Ag3Au12Cr (No. 123) was studied in DFT-r2SCAN, where its computed band gap Eg equals 0.00 eV. Within DFT-r2SCAN, Tl2FePu3O12 (C2/m) is found to have a μ_Fe of 3.69 μ_B. Within r2SCAN shifted to the HSE06 gap, CsInF4·2H2O (C2/c) is found to have an index of refraction for b-polarized light (589 nm) of 1.46, a principal refractive index at 589 nm (axis nearly normal to the ab plane) of 1.46 and a refractive index at 589 nm in a direction 8° from the a axis of 1.48. Within DFT-r2SCAN, MoO4Sn (No. 109) is found to have a slope of ln(magnetic moment) vs. ln(volume) of 0.27 and a bulk modulus of 227 GPa. LaNi2Pt (No. 166) was studied in DFT-r2SCAN, where its average interband ε₂ between 800 and 2500 nm equals 23. Within DFT-r2SCAN, Rh7Ta3 (No. 12) is found to have a ΔHf of -0.62 eV per atom. FeNiGa (P3m1) was studied in DFT-r2SCAN, where its plasma energy equals 5.87 eV, its Fermi-surface rms average of vF equals 5.43 ×10⁵ m/s, its ρ·λ equals 11.1 ×10⁻¹⁶ Ω m², its ωp,min equals 5.87 eV, its ωp,max equals 5.88 eV and its product of bulk resistivity and mean free path (ρ0λ) along the optimal axis equals 10.1 ×10⁻¹⁶ Ω m². Ca4I5P (No. 12) was studied in r2SCAN+rVV10 shifted to the HSE06 gap, where its direct optical absorption onset E_onset at 1 μm⁻¹ equals 2.99 eV, its computed excess of the optical onset over the energy gap equals 0.08 eV, its direct optical absorption onset E_onset at 10 μm⁻¹ equals 3.58 eV, its coefficient of direct absorption for 589 nm light equals 0.00 per μm and its photovoltaic efficiency limit of a 0.5 μm film from direct optical transitions equals 4.4 %. Ir5TiY4 (No. 123) was studied in DFT-r2SCAN, where its elastic constant C11 equals 223 GPa, its elastic constant C12 equals 101 GPa, its elastic constant C13 equals 118 GPa, its elastic constant C33 equals 267 GPa, its elastic constant C44 equals 58.4 GPa and its elastic constant C66 equals 52.5 GPa. GePbTe2 (No. 166) was studied in DFT-HSE06, where its computed band gap Eg equals 0.91 eV. Within DFT-r2SCAN, GeMnNb (No. 189) is found to have a niobium 4d density of states at the Fermi energy per eV per niobium atom of 0.88, a manganese 3d density of states at the Fermi energy per eV per manganese atom of 0.62, a germanium 4s density of states at the Fermi energy per eV per germanium atom of 0.008 and a germanium 4p density of states at the Fermi energy per eV per germanium atom of 0.10. Within DFT-r2SCAN, Ag2In3La2 (No. 63) is found to have a smallest indium–indium separation d_min of 2.78 Å, a closest Ag–In contact distance of 2.80 Å and a closest La–In contact distance of 3.34 Å. Within r2SCAN with spin–orbit coupling, ThVO4Br (C2/m) is found to have a VB spin splitting of 0.00 meV, a valence-band spin-splitting strength αv of 0.00 eV Å, a SOC-induced conduction-band spin splitting of 0.00 meV and a spin-splitting parameter α of the conduction band of 0.00 eV Å. Within r2SCAN+U, NaCoAsCl6 (P312) is found to have an E(VB) − E(VB−1) in the spin channel of the valence-band maximum of 0.09 eV. Within DFT-r2SCAN, Hf4Fe2In5 (P2/m) is found to have an elastic constant C11 of 161 GPa, an elastic constant C12 of 63.5 GPa, an elastic constant C13 of 59.4 GPa, an elastic constant C22 of 166 GPa, an elastic constant C23 of 64.2 GPa and an elastic constant C33 of 193 GPa. Within DFT-r2SCAN, ordered Ta0.5Nb0.5Ni3 (No. 25) is found to have a rigidity modulus of 87.2 GPa, a modulus of elasticity in tension of 233 GPa, a ν of 0.34, a crystallographic density Dx of 10.8 g cm⁻³, a bulk modulus of 237 GPa and an AU of 0.44. Within DFT-r2SCAN, Sc3Mg2Rh (Cmmm) is found to have a real part of the dielectric function at 633 nm of -5.7 and an Im(ε) at 633 nm of 16. AlPd5Ti4 (No. 47) was studied in DFT-r2SCAN, where its slope of ln(magnetic moment) vs. ln(volume) equals 1.25 and its bulk modulus equals 162 GPa. Ba2InS5Tb (No. 36) was studied in r2SCAN+rVV10 shifted to the HSE06 gap, where its real part of the refractive index for E ∥ a at 589 nm equals 2.47, its index of refraction for b-polarized light (589 nm) equals 2.41 and its index of refraction along c at a wavelength of 589 nm equals 2.45. Within DFT-r2SCAN, CdDy2Pd2 (No. 127) is found to have a rigidity modulus of 31.6 GPa, a modulus of elasticity in tension of 85.0 GPa, a ν of 0.34, a crystallographic density Dx of 9.98 g cm⁻³, a bulk modulus of 90.4 GPa and an AU of 0.25. Within DFT-r2SCAN, LaNi2Al (R-3m) is found to have an ε2^inter(3 eV) of 11 and an ε2^inter(5 eV) of 5.7. Ni2Pt7 (No. 162) was studied in DFT-r2SCAN, where its elastic constant C11 equals 381 GPa, its elastic constant C12 equals 190 GPa, its elastic constant C13 equals 175 GPa, its elastic constant C33 equals 377 GPa, its elastic constant C44 equals 76.1 GPa and its elastic constant C15 equals 20.5 GPa. Within r2SCAN with spin–orbit coupling, Sr2GeO4 (Ama2) is found to have a VB spin splitting of 0.00 meV and a SOC-induced conduction-band spin splitting of 0.00 meV. LaSSbZn (No. 166) was studied in r2SCAN+rVV10, where its computed band gap Eg equals 0.00 eV.